With Stillinger-Weber (force field), we obtain for cubic zinc monoselenide (+1.5% uniaxial strain parallel to [110]) an E$_{strain}$ of 1.230 meV atom⁻¹ and an axial stress under uniaxial loading (tensile positive) of 1.149 GPa.
With r2SCAN, we obtain for Au$_3$NbTe$_4$ [No. 215] (-3% biaxial (110) strain at constant perpendicular cell length) an E$_{strain}$ of 13.78 meV atom⁻¹ and an average in-plane stress (tensile positive) of -2.526 GPa.
With r2SCAN, we obtain for zinc monosulfide [No. 186] ((0001)-plane biaxial strain: +2%) an E$_{strain}$ of 7.666 meV atom⁻¹ and an average in-plane stress (tensile positive) of 3.055 GPa.
Calculations on KSbS$_2$ [No. 15] (+1.5% uniaxial strain parallel to [010]) with PBEsol yield an E$_{strain}$ of 0.261 meV atom⁻¹ and an axial stress under uniaxial loading (tensile positive) of 0.195 GPa.
Calculations on Cs2GeCl5I [I4mm] (+1.5% biaxial strain in the (110) plane) with r2SCAN yield an E$_{strain}$ of 0.787 meV atom⁻¹ and an average in-plane stress (tensile positive) of 0.242 GPa.
With r2SCAN, we obtain for yttrium monoaluminate [No. 167] ((0001)-plane biaxial strain: -1.2%) an E$_{strain}$ of 5.120 meV atom⁻¹ and an average in-plane stress (tensile positive) of -6.515 GPa.
Calculations on LuCuO$_2$ [No. 166] ((10-10)-plane biaxial strain: +1%) with PBEsol yield an E$_{strain}$ of 2.517 meV atom⁻¹ and an average in-plane stress (tensile positive) of 2.789 GPa.
With r2SCAN, we obtain for high-pressure clinoenstatite (MgSiO3) [C2/c] (-0.75% biaxial strain in the (001) plane) an E$_{strain}$ of 0.862 meV atom⁻¹ and an average in-plane stress (tensile positive) of -1.862 GPa.
Calculations on ordered Ge$_{0.5}$Si$_{2.5}$N$_4$ [No. 216] (+1.6% uniaxial strain parallel to [111]) with GAM yield an E$_{strain}$ of 4.150 meV atom⁻¹ and an axial stress under uniaxial loading (tensile positive) of 10.29 GPa.
With r2SCAN, we obtain for RuIn$_3$ [No. 136] ((110)-plane biaxial strain: +1%) an E$_{strain}$ of 2.438 meV atom⁻¹ and an average in-plane stress (tensile positive) of 1.712 GPa.
With PBEsol, we obtain for PbTiF$_6$ [No. 225] (+3% uniaxial strain parallel to [001]) an E$_{strain}$ of 6.223 meV atom⁻¹ and an axial stress under uniaxial loading (tensile positive) of 3.020 GPa.
Calculations on ordered Mg$_{0.75}$Zn$_{0.25}$O [No. 166] (-1.5% uniaxial strain parallel to [0001]) with r2SCAN yield an E$_{strain}$ of 2.264 meV atom⁻¹ and an axial stress under uniaxial loading (tensile positive) of -5.029 GPa.
With PET-MAD-S 1.6 (machine-learned potential), we obtain for MgGa2SiN4 [I-42m] (+3% biaxial strain in the (001) plane) an E$_{strain}$ of 13.49 meV atom⁻¹ and an average in-plane stress (tensile positive) of 6.350 GPa.
Calculations on ordered ZrSi$_{0.5}$Ge$_{0.5}$O$_4$ [No. 119] ((110)-plane biaxial strain: +2%) with LDA yield an E$_{strain}$ of 8.294 meV atom⁻¹ and an average in-plane stress (tensile positive) of 5.974 GPa.
Calculations on MgZnO2 [I41/amd] (-2.4% uniaxial strain along [001], other dimensions held) with PET-MAD-S 1.6 (machine-learned potential) yield an E$_{strain}$ of 4.740 meV atom⁻¹ and an axial stress under uniaxial loading (tensile positive) of -7.004 GPa.
With EAM (force field), we obtain for Cu [Fm-3m] (+1.8% shear strain between [001] and [110]) an E$_{strain}$ of 1.047 meV atom⁻¹ and a shearing stress of 1.549 GPa.
With rVV10, we obtain for Ca$_2$CdIBr$_5$ [No. 8] (+1.2% uniaxial strain parallel to [010]) an E$_{strain}$ of 0.500 meV atom⁻¹ and an axial stress under uniaxial loading (tensile positive) of 0.407 GPa.
Calculations on Ge$_2$SiN$_4$ [No. 74] ((001)-plane biaxial strain: -0.75%) with PET-OMAD-S (machine-learned potential) yield an E$_{strain}$ of 1.570 meV atom⁻¹ and an average in-plane stress (tensile positive) of -3.580 GPa.
With PBEsol, we obtain for ordered Cs$_{0.2}$K$_{0.4}$Rb$_{0.4}$F [No. 12] (-1% uniaxial strain parallel to [001]) an E$_{strain}$ of 0.191 meV atom⁻¹ and an axial stress under uniaxial loading (tensile positive) of -0.281 GPa.
Calculations on Cu$_2$ZnI$_4$ [No. 121] (-1% uniaxial strain parallel to [100]) with r2SCAN yield an E$_{strain}$ of 0.197 meV atom⁻¹ and an axial stress under uniaxial loading (tensile positive) of -0.203 GPa.
Calculations on Ag$_2$ZnSiS$_4$ [No. 7] ((010)-plane biaxial strain: +1.5%) with MACE-MPA-0 (machine-learned potential) yield an E$_{strain}$ of 2.558 meV atom⁻¹ and an average in-plane stress (tensile positive) of 1.275 GPa.
Calculations on delafossite LaCuO2 [R-3m] (+1.2% biaxial strain in the (0001) plane) with r2SCAN+D3(BJ)-ATM+SOC yield an E$_{strain}$ of 2.737 meV atom⁻¹ and an average in-plane stress (tensile positive) of 2.012 GPa.
Calculations on YSc$_2$GaN$_4$ [No. 65] ((001)-plane biaxial strain: -2.4%) with r2SCAN yield an E$_{strain}$ of 18.19 meV atom⁻¹ and an average in-plane stress (tensile positive) of -10.37 GPa.
Calculations on zinc-blende aluminum monophosphide ((110)-plane biaxial strain: +0.5%) with r2SCAN yield an E$_{strain}$ of 0.601 meV atom⁻¹ and an average in-plane stress (tensile positive) of 0.950 GPa.
With BLYP, we obtain for Li$_3$AgCl$_4$ [No. 160] ((0001)-plane biaxial strain: +2%) an E$_{strain}$ of 1.982 meV atom⁻¹ and an average in-plane stress (tensile positive) of 0.642 GPa.
With PBEsol, we obtain for ordered MgS$_{0.2}$Se$_{0.2}$Te$_{0.6}$ [No. 160] (+0.8% uniaxial strain parallel to [0001]) an E$_{strain}$ of 0.308 meV atom⁻¹ and an axial stress under uniaxial loading (tensile positive) of 0.421 GPa.
With MACE-MPA-0 (machine-learned potential), we obtain for CaMg$_5$As$_4$ [No. 164] ((10-10)-plane biaxial strain: -4.5%) an E$_{strain}$ of 26.75 meV atom⁻¹ and an average in-plane stress (tensile positive) of -4.481 GPa.
With PET-MAD-S 1.6 (machine-learned potential), we obtain for ordered Mg$_{0.8}$Zn$_{0.2}$S$_{0.4}$Se$_{0.6}$ [No. 44] ((001)-plane biaxial strain: -1.5%) an E$_{strain}$ of 1.898 meV atom⁻¹ and an average in-plane stress (tensile positive) of -0.863 GPa.
Calculations on SrCaZn2Cl8 [I-4] (+1.8% shear strain between [001] and [110]) with r2SCAN yield an E$_{strain}$ of 0.331 meV atom⁻¹ and a shearing stress of 0.241 GPa.
Calculations on AgBiF4 [I41/amd] (+2.4% biaxial strain in the (001) plane, other dimensions held) with PBEsol+D3 yield an E$_{strain}$ of 9.790 meV atom⁻¹ and an average in-plane stress (tensile positive) of 3.903 GPa.
Calculations on Ga3AlAs3Sb [R3m] (+2.4% shear strain between [0001] and [1-100]) with GAM yield an E$_{strain}$ of 1.532 meV atom⁻¹ and a shearing stress of 0.786 GPa.
With PBEsol+D3(BJ), we obtain for AcScTeO$_6$ [No. 149] (-1% uniaxial strain parallel to [0001]) an E$_{strain}$ of 0.472 meV atom⁻¹ and an axial stress under uniaxial loading (tensile positive) of -1.053 GPa.